formula; symmetry; theory; remark; electron effective mass [mₑ]
orthorhombic Al2 B1 Ga3 P6; Pmm2; PBEsol+D3; -; 0.36
tetragonal sodium indium gallium sulfide (NaInGa2S4); I4/m; r²SCAN; -; 0.50
trigonal strontium calcium sulfide (SrCa2S3); P-3m1; GGA-PBEsol; -; 0.40
rhombohedral Be2 Se3 Te1 Zn2; R3m; HSE; -; 0.18
orthorhombic S4 Sc4 Se1 Te1; Imm2; GGA-PBEsol; -; 2.29
K3TaTe4; I-43m; r²SCAN; -; 0.82
trigonal Hf2 S6 Si1; P-31m; r2SCAN+D3(BJ); -; 0.41
trigonal Li1 Lu1 Se1 Te1; P3m1; GGA-PBEsol; -; 0.66
rhombohedral indium gallium aluminum antimonide (In2Ga2AlSb5); R3m; HSE; -; 0.03
rhombohedral ordered Ge0.2Si0.8C; R3m; DFT-LDA; -; 0.29
half-Heusler TiIrAs; -; GGA-PBEsol; doubtful; 0.25
Ga7P4As3; R3m; GGA-PBEsol; -; 0.08
tetragonal Cd4 S2 Se1 Te1; P-4m2; r²SCAN; -; 0.11
TiAsPO6F2; P3m1; HLE17; doubtful; 1.48
rhombohedral lead tin telluride (Pb6SnTe7); R-3m; GGA-PBEsol; doubtful; 0.12
rhombohedral Cu1 S1 Sb1 Si1; R3m; HSE; -; 0.24
trigonal Ge1 O6 Se1 Sr1; P312; r²SCAN; -; 0.57
monoclinic Ag2 Mg1 S1 Se3 Si1; Cm; GGA-PBEsol; -; 0.14
tetragonal Ba2 Cd1 F2 Te2; P-4m2; r²SCAN; -; 0.29
rhombohedral Cd1 I1 Na1 Te1; R3m; mTASK; -; 0.46
tetragonal ordered CdS0.8Se0.2; I-4; DFT-LDA; -; 0.08
MgCd4S5; I-4m2; optB86b-vdW; -; 0.15
tetragonal cesium magnesium phosphide (CsMg4P3); P4/mmm; TASK; doubtful; 0.38
CaBiTe3; C2/m; r²SCAN; -; 0.63
RbNa2OCl; P4/mbm; r²SCAN; -; 0.40
RbKCd2Cl4Br2; I4/mmm; DFT-LDA; -; 0.20
monoclinic magnesium silver scandium telluride (MgAgScTe3); Cm; vdW-DF; -; 1.09
trigonal Br6 Ga1 Ge1 Rb1; P312; GGA-PBEsol; -; 0.83
trigonal Hf1 S3 Se3 Sn2; P3m1; optB88-vdW; -; 0.44
RbK2P; Fm-3m; BEEF-vdW; -; 0.14
trigonal cesium potassium rubidium telluride (CsKRb2Te2); P-3m1; r²SCAN; -; 0.26
trigonal tin indium sulfide (SnIn4S7); P-3m1; mTASK; -; 0.38